Formula, Space group, System, Method, Remark, ΔE_f [eV]
Ca2CdAs2, "Cmc21, no. 36", "neutral Va_Ca center (5-fold site), 30-atom cell, from the pure elements", hybrid DFT (HSE06), doubtful: it includes the strain energy of another functional's geometry, 4.79
Ca2IrRh3, "R-3m, no. 166", "neutral Rh_Ir center, 24-atom cell, from the pure elements", SevenNet-l3i5 (machine-learned potential), -, 0.16
Bi3PS3, P21/m, "neutral P vacancy, 28-atom cell, from the pure elements", DFT (LDA), doubtful: it includes the strain energy of another functional's geometry, 1.28
Nb3Ni5Sb5, C2, "neutral Ni-on-Nb antisite (site 2 of 2), 26-atom cell, from the pure elements", DFT-PBEsol, doubtful, 2.35
Cs2SrSn2Se4, "C2/m, no. 12", "neutral Va_Se center (3-fold site), 27-atom cell, from the pure elements", PET-OMat-S+D3(BJ) (machine-learned potential), -, 2.44
Zr5Sb3P, "P63/mcm, no. 193", "neutral Sb_Zr center (17-fold site), 36-atom cell, from the pure elements", r2SCAN+SOC, doubtful: it includes the strain energy of another functional's geometry, 3.95
Cs2AsBr5, "I4mm, no. 107", "neutral Va_Br center (site 2 of 2), 32-atom cell, from the pure elements", DFT (LDA), doubtful: it includes the strain energy of another functional's geometry, 2.19
Sr2IrPt3Ge4, "P-4m2, no. 115", "neutral Sr_i center, 30-atom cell, from the pure elements", DFT-PBEsol, -, 4.25
ordered Zr3Ga0.5Al0.5, "P-6m2, no. 187", "neutral Ga_Zr center (site 1 of 2), 48-atom cell, from the pure elements", DFT (r2SCAN), -, -0.26
ordered Hg0.375Zn0.625S0.125Se0.875, "Pm, no. 6", "neutral Va_Zn center (site 4 of 5), 32-atom cell, from the pure elements", rev-vdW-DF2, doubtful: it includes the strain energy of another functional's geometry, 2.58
ordered GaP0.25As0.5Sb0.25, "Pm, no. 6", "neutral Va_Ga center (next to 3 As and 1 Sb), 32-atom cell, from the pure elements", DFT (r2SCAN), doubtful, 2.57
CdSiAsP, "I212121, no. 24", "neutral As_P center, 32-atom cell, from the pure elements", PBEsol+D3, doubtful: it includes the strain energy of another functional's geometry, 0.18
Sc3Cu2Zn3, P-62m, "neutral Zn vacancy, 24-atom cell, from the pure elements", hybrid DFT (HSE06), doubtful: it includes the strain energy of another functional's geometry, 1.42
Zr6FeSn2, "P-62m, no. 189", "neutral Sn_i center, 27-atom cell, from the pure elements", DFT (LDA), doubtful: it includes the strain energy of another functional's geometry, 0.86
MnAuO3, P21/m, "neutral Au interstitial, 30-atom cell, from the pure elements", vdW-DF-cx, not the ground state; doubtful: it includes the strain energy of another functional's geometry, 3.28
TaFe2Ni9, "P4/mmm, no. 123", "neutral Va_Ni center (site 1 of 4), 48-atom cell, from the pure elements", DFT-PBEsol, -, 1.77